{"formula": "aluminum impurity at a Σ13 (510)/[001] symmetric tilt grain boundary in face-centered cubic copper", "case": "occupying Cu lattice sites, 1.02 solutes per nm²", "xc": "PBEsol + Landauer transport", "remark": "the same calculation in r2SCAN missed its lab check on pure metals' clean boundaries; may not be converged", "solute-induced increase in specific grain boundary resistance [fΩ m²]": -0.001, "RA product [fΩ m²]": 0.111, "mean probability of electron backscattering at the interface [%]": 11.1, "Landauer G/A [×10¹⁵ S/m²]": 1.007}
{"formula": "C at the asymmetric 33.6° grain boundary (-2 -13 5)/(-3 -3 2) (Σ33) in bcc Mo", "case": "lowest arrangement found, 1.43 solute atoms per nm²", "xc": "PBEsol + Landauer transport", "remark": "the same calculation in r2SCAN missed its lab check on pure metals' clean boundaries", "solute-induced increase in specific grain boundary resistance [fΩ m²]": 0.041, "RA product [fΩ m²]": 0.854, "mean reflection coefficient for electrons arriving from the (-2 -13 5) grain [%]": 52.1, "mean reflection coefficient for electrons arriving from the (-3 -3 2) grain [%]": 51.3, "Landauer G/A [×10¹⁵ S/m²]": 0.6058}
{"formula": "Al at the Σ5 [001] symmetric tilt grain boundary with (310) boundary plane in fcc Rh", "case": "occupying Rh lattice sites, 4.38 solutes per nm²", "xc": "LAK + Landauer transport", "remark": "the same calculation in r2SCAN missed its lab check on pure metals' clean boundaries; may not be converged", "solute-induced increase in specific grain boundary resistance [fΩ m²]": 0.209, "RA product [fΩ m²]": 0.711, "mean probability of electron backscattering at the interface [%]": 62.9, "Landauer G/A [×10¹⁵ S/m²]": 0.8842}
{"formula": "L12 Al3Sc Σ5 (210)[001] STGB containing Ta substituted for Sc", "case": "solute coverage 2.68 atoms/nm²", "xc": "LAK + Landauer transport", "remark": "the same calculation in r2SCAN missed its lab check on pure metals' clean boundaries; may not be converged", "solute-induced increase in specific grain boundary resistance [fΩ m²]": 0.43, "RA product [fΩ m²]": 1.99, "mean probability of electron backscattering at the interface [%]": 53.3, "Landauer G/A [×10¹⁵ S/m²]": 0.2679}
{"formula": "Cl substituting for Al at the Σ3 (111)[1-10] symmetric tilt grain boundary in CsCl-type NiAl", "case": "solute coverage 3.52 atoms/nm²", "xc": "r²SCAN + Landauer transport", "remark": "this method missed its lab check on pure metals' clean boundaries; the solute changed the boundary's structure; may not be converged", "solute-induced increase in specific grain boundary resistance [fΩ m²]": 0.517, "RA product [fΩ m²]": 1.22, "mean probability of electron backscattering at the interface [%]": 56.8, "Landauer G/A [×10¹⁵ S/m²]": 0.4669}
{"formula": "O at the (10-11)[1-210] symmetric tilt grain boundary in hcp Ru", "case": "interstitial, 7.6 solute atoms per nm²", "xc": "PBEsol + Landauer transport", "remark": "the same calculation in r2SCAN missed its lab check on pure metals' clean boundaries; may not be converged", "solute-induced increase in specific grain boundary resistance [fΩ m²]": 0.282, "RA product [fΩ m²]": 0.566, "mean probability of electron backscattering at the interface [%]": 47.8, "Landauer G/A [×10¹⁵ S/m²]": 0.8438}
{"formula": "O interstitial at the Σ3 (111)[1-10] symmetric tilt grain boundary of CsCl-type RuAl", "case": "solute coverage 1.62 atoms/nm²", "xc": "r²SCAN + Landauer transport", "remark": "this method missed its lab check on pure metals' clean boundaries; may not be converged", "solute-induced increase in specific grain boundary resistance [fΩ m²]": -0.3, "RA product [fΩ m²]": 1.20, "mean probability of electron backscattering at the interface [%]": 62.6, "Landauer G/A [×10¹⁵ S/m²]": 0.5198}
{"formula": "H at the Σ5 [001] symmetric tilt grain boundary with (310) boundary plane in fcc Ir", "case": "solute in interstitial positions, 4.28 per nm² of boundary area", "xc": "r²SCAN + Landauer transport", "remark": "this method missed its lab check on pure metals' clean boundaries; may not be converged", "solute-induced increase in specific grain boundary resistance [fΩ m²]": 0.017, "RA product [fΩ m²]": 0.806, "mean probability of electron backscattering at the interface [%]": 62.2, "Landauer G/A [×10¹⁵ S/m²]": 0.7716}